DFT results

Task: estimate the PET-MAD-S 1.6 (machine-learned potential) result for B8N7P [Cm, No. 8] (+1.6% uniaxial deformation along [100]).
Answer: mean atomic volume 6.6 Å³ per atom

As measured, unstrained BiTaO4 (phase not stated) has a band gap of 2.7 eV.
Task: estimate the PBE result for BiTaO4 [Cmc21] (+1.5% uniaxial strain along [100], other dimensions held).
Answer: theoretical energy gap 2.46 eV